Simulation summary

Crystal & System & Theory & Remark & Result \\
\hline
amorphous HfO$_2$ sandwiched between TiN(001) electrodes with 5.2 additional O atoms/nm² & Ti atom (bonded to 5 N at 1.97 to 2.14 Å; 2.3 Å from the defect's centre; in the electrode's outer plane) at an O vacancy (2.1 Å into the amorphous HfO2 from the electrode's outer plane) in a stack & r²SCAN ΔSCF & atoms' shifts narrowly missed their lab check; one small model of the interface; the stack has a lower, rebuilt form; includes a wider rearrangement of the stack; atoms move off their sites & XPS binding-energy shift of Ti 2p from the same atom's defect-free value -0.67 eV \\
anatase (titania) & Ge dopant on a Ti site (Ge$_{Ti}$), charge 0, atom: Ti with 6 O at 1.91 to 2.03 Å, 3.0 Å from the defect & HSE06 ΔSCF on r²SCAN geometries & such values missed their lab check, which had only other elements & Ti 2p binding energy shift with respect to the pristine bulk -0.05 eV \\